Calculated properties

GGA-PBEsol run on PbCdSeTe (R3m) finished: volume = 27.6 Å³ per atom
GGA-PBEsol run on NbW3Si8 (niobium tungsten silicide) (Cmmm) finished: density of states within about 0.4 eV of the Fermi level = 0.236 states/eV per atom
GGA-PBEsol run on In2Mn2O7 (Fd-3m), spins ferromagnetic finished: net moment = 0.55 μB per atom
GGA-PBE run on Au-Cu-In compound AuCuIn (Cmcm) finished: volume = 17.6 Å³ per atom
GGA-PBEsol run on ordered LaAl1.5In0.5 (Pmm2) finished: density of states within about 0.2 eV of the Fermi level = 0.540 states/eV per atom, shear modulus (Hill average) = 46.42 GPa, Young's modulus (Hill average) = 112.5 GPa
r²SCAN run on YAl3O6 (yttrium aluminum oxide) (C2/m), (001) biaxial strain, ε = -3.6% finished: mean electron mass = 0.47 electron masses
GGA-PBE run on BTaSi2 (R3m), at 8 GPa finished: lattice constant a = 3.083 Å, lattice constant c = 19.30 Å, density = 7.777 g/cm³, mean distance to the nearest neighbour = 2.264 Å
HSE06@PBE run on ordered In0.5Ga0.5S (I222) finished: calculated smallest direct gap = 0.748 eV
HSE run on lithia (Pn-3m) finished: calculated band gap = 4.37 eV [observed: Li2O (Fm-3m): band gap = 8.0 eV (single crystal)]
EDIP (force field) run on 21R-silicon carbide, under biaxial strain of +3.6% in the (0001) plane, other dimensions fixed finished: energy relative to the unstrained cell = 46.63 meV/atom, mean in-plane stress, positive in tension = 19.18 GPa
r²SCAN run on Th-Ga compound ThGa2 (P6/mmm) finished: density of states within about 0.2 eV of the Fermi level = 0.240 states/eV per atom, mean Fermi velocity = 4.887 10⁵ m/s
rigid-ion Morse (force field) run on Li8GeO6 (R-3) finished: lowest optical phonon at the zone centre (negative if imaginary) = 162.6 cm⁻¹